Computed values

At the r²SCAN+rVV10 level, BiRb3Br6 (R-3) shows a mass density of 3.85 g/cm3, an energy relative to competing phases of 41 meV per atom and a cohesive energy Ec of 2.91 eV atom⁻¹. Experimentally, BiRb3Br6 (phase not stated) has a density of 4.19 g/cm³ (single crystal).

According to r2SCAN, SnNi4Lu (F-43m) has a mass density of 10.54 g/cm3, an energy relative to competing phases of 11 meV per atom, a cohesive energy Ec of 4.70 eV atom⁻¹ and a N(EF) of 0.71 per eV per atom.

At the r²SCAN+rVV10 level, RhThGe3 (I4mm) shows a mass density of 9.56 g/cm3, an energy relative to competing phases of 23 meV per atom, a cohesive energy Ec of 5.59 eV atom⁻¹ and a N(EF) of 0.29 per eV per atom.

According to r2SCAN, Al2CuPt4Co (P4/mmm) has a mass density of 14.41 g/cm3, an energy relative to competing phases of 23 meV per atom, a cohesive energy Ec of 5.51 eV atom⁻¹ and a N(EF) of 0.32 per eV per atom.

According to r2SCAN, EuSi2F (R-3m) has a mass density of 4.81 g/cm3, an energy relative to competing phases of 96 meV per atom, a cohesive energy Ec of 4.75 eV atom⁻¹ and a N(EF) of 0.12 per eV per atom.

At the r2SCAN level, monoclinic europium oxyhydroxide shows a mass density of 6.49 g/cm3, an energy relative to competing phases of -27 meV per atom and a cohesive energy Ec of 4.95 eV atom⁻¹.

According to r²SCAN+rVV10, CdTl2Se2 (P-4m2) has a mass density of 7.86 g/cm3, an energy relative to competing phases of 48 meV per atom and a cohesive energy Ec of 2.79 eV atom⁻¹.

At the PBEsol level, AuYSi (P63mc) shows a mass density of 8.72 g/cm3 and a N(EF) of 0.45 per eV per atom.

According to r2SCAN, AlVB4 (P6/mmm) has a mass density of 4.11 g/cm3, a cohesive energy Ec of 5.88 eV atom⁻¹ and a N(EF) of 0.161 per eV per atom.

At the r²SCAN+rVV10 level, zinc-blende beryllium sulfide shows a mass density of 2.38 g/cm3, an energy relative to competing phases of -1237 meV per atom and a cohesive energy Ec of 4.72 eV atom⁻¹. When BeS (F-43m) is measured, the density is 2.36 g/cm³ (ZnS type) and the cohesive energy is 200 kcal/mol (four-coordinate structure).

According to r2SCAN, samarium oxide (R-3c) has a mass density of 7.29 g/cm3 and an energy relative to competing phases of 49 meV per atom. Measurements on Sm2O3 (phase not stated) find a density of 7.43 g/cm³ (approximate).

At the optB86b-vdW level, CdSb2O6 (P-31m) shows a mass density of 6.39 g/cm3 and an energy relative to competing phases of -49 meV per atom.